[B3LYP-D4/C-PCM with 12 explicit outer waters] [Co(CN)(H₂O)₅]+ in water, octahedral, quartet, ligand bound by 1 C; ligand, in any protonation state: cyanide: mean bond length from Co to the ligand's C = 2.094 Å, mean bond length from Co to water = 2.168 Å, number of hydrogen bonds donated to the outer waters = 10, number of hydrogen bonds accepted from the outer waters = 6